First-principles data

compound & space group & system & theory & remark & result \\
\hline
Rh2IrHf & P4/mmm & - & r²SCAN+D3(BJ)-ATM & - & DOS near EF (about ±0.4 eV) 0.784 states/eV per atom \\
RhAsP & P2_1/c & - & HSE06 hybrid DFT & - & computed direct band gap 1.006 eV \\
IrNi5 & Cm & (010) surface, 3.8 Å film & HSE06 hybrid DFT & doubtful & electron work function 4.28 eV \\
TiWHf2C4 & R3m & neutral titanium-on-tungsten antisite defect, 32-atom supercell, elemental reference states & DFT-LDA & doubtful: it includes the strain energy of another functional's geometry & ΔEf -2.12 eV \\
GaPt3Sr2Si4 & P-4m2 & neutral gallium-on-silicon antisite defect (site 3 of 3), 30-atom supercell, elemental reference states & DFT-LDA & doubtful: it includes the strain energy of another functional's geometry & ΔEf 0.01 eV \\
Cu2LuYC2 & Fmmm & - & DFT (PBEsol) & - & average volume per atom 15.0 Å³ per atom \\
AlInPAs & Pmn2_1 & (100) surface, d_slab = 4.1 Å & DFT (PBEsol) & - & ionization energy 5.57 eV \\
Ga4In7Sr3 & P-1 & cadmium replacing indium (5-fold site), 1 out of 14 & r²SCAN+SOC & - & DOS near EF (about ±0.4 eV) 0.339 states/eV per atom \\
RhMg2Sr & R3m & - & DFT-LDA & doubtful: it includes the strain energy of another functional's geometry & formation energy -0.20 eV atom⁻¹ \\
GaNiPtRh & F-43m & - & PET-OMat-S (machine-learned potential) & - & formation energy -0.36 eV atom⁻¹ \\
Ga4Sc3Ge2 & P-62m & - & PET-MAD-S 1.6 (machine-learned potential) & without LO-TO splitting & maximum zone-center phonon frequency (no LO-TO splitting) 249 cm⁻¹ \\
Hf4NO & P-1 & neutral N vacancy, 36-atom cell, from the pure elements & MACE-MPA-0 (machine-learned potential) & - & ΔEf 3.62 eV \\
orthorhombic Co2Si & - & - & DFT (PBEsol) & - & DOS near EF (about ±0.4 eV) 0.993 states/eV per atom; near-EF spin polarization -3.83 %; maximum site-projected spin moment 0.291 Bohr magnetons \\
Ga4InAsSb4 & R3m & (11-20) surface, d_slab = 8.6 Å & HSE06 hybrid DFT & - & electron affinity χ 3.77 eV \\
Sc5Te2 & Cmcm & neutral tellurium vacancy (site 1 of 2), Sc-rich limit, 28-atom supercell & SG4 & doubtful: it includes the strain energy of another functional's geometry & ΔEf 1.51 eV \\
VZr4CN4 & I4mm & (110) surface, d_slab = 4.5 Å & r²SCAN+rVV10 & - & net spin moment 0.20 μB per atom \\